First-principles data

At the LAK with a full core hole on r2SCAN geometries level, an O atom (neighbours In at 2.03 Å (which has 5 O), In at 2.04 Å (5 O), In at 2.36 Å (6 O); 3.99 Å from the defect) at an O vacancy (charge 0; the missing O was bonded to 1 In, 1 Ga and 2 Zn; nearest metals In at 1.6 Å, Zn at 1.8 Å, Ga at 2.3 Å, Zn at 2.8 Å and Ga at 3.4 Å) in a-InGaZnO<sub>4</sub> (cooling rate 270 K/ps) (remark: such values missed their lab check; a learned potential made the glass) shows a shift of the onset of the O K-edge absorption (relative to the same atom without the defect) of -0.13 eV and a shift of the centroid of the O K-edge absorption (relative to the same atom without the defect) of 0.11 eV.